α-cristobalite SiO2(101) with 4.9 single silanols per nm², reaction Ga-O-H* + SiH(NMe2)3 → Ga-O-SiH(NMe2)2* + HNMe2 (next cycle's ligand exchange; following O-H* + GaMe3 → O-GaMe2* + CH4 and then O-GaMe2* + H2O → O-GaMe(OH)* + CH4 and then O-GaMe(OH)* + H2O → O-Ga(OH)2* + CH4; the grafted Ga is bonded to one O and one OH of the surface), 1.63 nm² cell by HSE06-D3(BJ)//r²SCAN+rVV10 (remark: r2SCAN+rVV10 missed its lab check on barriers; a barrierless path may exist; a higher saddle may lie on the way; a lower path may exist; the by-product is still bonded; the starting surface has a lower form) => activation barrier for the reverse reaction, starting from the adsorbed products 0.55 eV
(0001) face of beta-Si3N4 carrying 6.0 NH2 and 6.0 NH groups per square nanometer, etch step (*N)SiF3 + SF4(g) → *N(SF3) + SiF4(g) (SF4 breaking the last Si-N back bond; once the site has reacted with 2 HF; the site also has a dative bond), 1.50 nm² slab model by RPBE//r²SCAN+rVV10 (remark: r2SCAN+rVV10 missed its lab check on barriers; a higher saddle may lie on the way; other bonds change too; the reference surface relaxed to a lower form; the saddle covers only a later part of the step; the saddle covers only part of the step) => Ea,rev (from adsorbed products) 1.36 eV
Si(100)-(2×1), with one F on each dimer atom, etch step (*Si)2SiF2 + Cl2(g) → (*Si)SiClF2 + *SiCl (Cl2 breaking the Si-Si back bond; once the site has reacted with 1 F2), 1.18 nm² cell by HSE06-D3(BJ)//r²SCAN+rVV10 with a CCSD(T) cluster correction (remark: r2SCAN+rVV10 missed its lab check on barriers; a lower path may exist; for an etchant aimed at that atom, though a free one may go elsewhere; the molecule's second half may instead land elsewhere or escape) => reverse barrier 3.47 eV
amorphous Al2O3 with an unpassivated surface, ligand transfer O* + TiF4 → O-TiF3* + F*, which hands F to a top Al atom (originally bonded to 3 O), A = 1.11 nm² per surface cell by r²SCAN+rVV10 (remark: not checked against measurements; a higher saddle may lie on the way; includes a rearrangement of the surface; one patch of a glass that a learned potential made) => reverse barrier 0.54 eV
regular Al-O bond near the interface of Al2O3 on As-terminated In0.5Ga0.5As(001), 1.0 Å into the amorphous Al2O3 from interface 1, the upper As-terminated (001) face of In0.5Ga0.5As against Al2O3, total charge 0, reaction: Al-O + NH3 → Al-NH2 + H-O by HSE06 (remark: one path at one site in one model; the bonds that change differ from those named; an end point may not be fully relaxed; the products have a lower arrangement; not checked against measurements) => reverse barrier 0.38 eV, ΔE = E_final − E_initial 2.48 eV
Ga dangling bond back-bonded to three As atoms near the HfO2/GaAs(110) interface, 1.0 Å into the GaAs from interface 2, the lower (110) face of GaAs against HfO2, total charge 0, reaction: Ga• + NH3 → Ga-NH2 + H by LC-ωPBE (remark: one path at one site in one model; the released atom ends up bonded, not free; not checked against measurements) => reverse barrier 1.20 eV
hydroxylated (001) surface of anatase TiO2, bearing 4.7 terminal OH groups per square nanometre, reaction O-H* + Sn(NMe2)4 → O-Sn(NMe2)3* + HNMe2 (first ligand exchange), lateral cell area of 1.28 nm² by HSE06-D3(BJ)//r²SCAN+rVV10 (remark: r2SCAN+rVV10 missed its lab check on barriers; a barrierless path may exist; a higher saddle may lie on the way; other bonds change too; the saddle covers only a later part of the step; the saddle covers only part of the step) => Ea,rev (from adsorbed products) 0.50 eV